formula; space group; method; result
Sr₂PdAu₇; P4̄m2, tetragonal; DFT-r2SCAN; "wavelength of the reflectance dip 410 nm; reflectivity at the dip wavelength 40 %"
C₁₆H₂₈Cu₄I₄N₄O₂S₂; P1̄, triclinic; r2SCAN+rVV10; "second-order elastic constant C24 -3.6 GPa; second-order elastic constant C25 0.5 GPa; second-order elastic constant C26 1.2 GPa; second-order elastic constant C34 2.3 GPa; second-order elastic constant C35 1.1 GPa; second-order elastic constant C36 -2.4 GPa"
CaZn₄Sn₃; P4/mmm, tetragonal; DFT-r2SCAN; electronic density of states at the Fermi level N(EF) 0.30 per eV per atom
HfTiN2; P4/mmm; DFT-r2SCAN; ρλ along the worst axis 6.59 ×10⁻¹⁶ Ω m²